{"formula": "Ir4Ga3Al", "sg": "Im-3m", "xc": "DFT (r2SCAN)", "formation energy [eV atom⁻¹]": -0.57}
{"formula": "CaZn3Al2", "sg": "P6/mmm", "xc": "DFT (r2SCAN)", "formation energy [eV atom⁻¹]": -0.22}
{"formula": "Hf3Zr9O4", "sg": "R32", "xc": "DFT (r2SCAN)", "formation energy [eV atom⁻¹]": -1.50}
{"formula": "monoclinic Hf29TiO32N18", "sg": "Cm, No. 8", "xc": "DFT (r2SCAN)", "formation energy [eV atom⁻¹]": -3.02}
{"formula": "CuAl3Si2O10", "sg": "Pca21", "xc": "DFT (r2SCAN)", "formation energy [eV atom⁻¹]": -2.74}
{"formula": "trigonal CoNiSb2", "sg": "P-3m1, No. 164", "xc": "DFT (r2SCAN)", "formation energy [eV atom⁻¹]": -0.14}
{"formula": "monoclinic Na2YBiTe4", "sg": "P2/m, No. 10", "xc": "r2SCAN+rVV10", "formation energy [eV atom⁻¹]": -1.10}
{"formula": "rhombohedral Mg6V2O9", "sg": "R-3, No. 148", "xc": "DFT (r2SCAN)", "formation energy [eV atom⁻¹]": -2.84}